Calculated properties

crystal & system & functional & remark & core-level O 1s binding-energy shift (relative to its element's mean in the defect-free film) [eV] \\
\hline
a-InGaZnO$_{4}$ (cooling rate 270 K/ps) & O atom (neighbours Ga at 1.80 Å (which has 4 O), Zn at 1.94 Å (4 O), In at 2.12 Å (5 O)), quenched, defect-free, sample ID 2 & r2SCAN ΔSCF & not checked against measurements; a learned potential made the glass & 0.14 \\